Within rev-vdW-DF2//r²SCAN+rVV10, the reaction CH3O3S* → CH3O2S* + O* at a full inhibitor layer of methanesulfonic acid (bound by MeSO3H → CH3SO3* + ½ H2; 5.7 per nm²) on clean ruthenium (0001) surface (1.57 nm² periodic slab model) (remark: r2SCAN+rVV10 missed its lab check on layers' densities and losses; the products may lie far above their lowest places) is found to have a reaction energy (to the adsorbed products) of 1.18 eV.
The reaction GaMe3 → GaMe2* + Me* (GaMe3 = trimethylgallium) at a full inhibitor layer of butanethiol (bound by BuSH → C4H9S* + ½ H2; 5.9 per nm²), less one molecule per cell, on clean molybdenum (110) surface (1.54 nm² periodic slab model) was studied in r²SCAN+rVV10 (remark: not checked against measurements), where its reaction energy (from the separated reactants to the adsorbed products) equals -0.71 eV.
The reaction O-H* + HfCp2Cl2 → O-Hf(C5H5)Cl2* + CpH (HfCp2Cl2 = dichlorobis(cyclopentadienyl)hafnium) at a full inhibitor layer of (dimethylamino)trimethylsilane (bound by SiMe3(NMe2) + H* → SiC3H9* + C2H7N; 2.8 per nm²) on a-SiO2 slab with 4.1 surface OH per nm² (1.45 nm² periodic slab model) was studied in HSE06-D3(BJ)//r²SCAN+rVV10 (remark: not checked against measurements; a spectator ligand has slipped on or left its metal; one patch of a glass that a learned potential made; the slab has a lower form), where its reaction energy (from the separated reactants to the adsorbed products) equals 3.05 eV.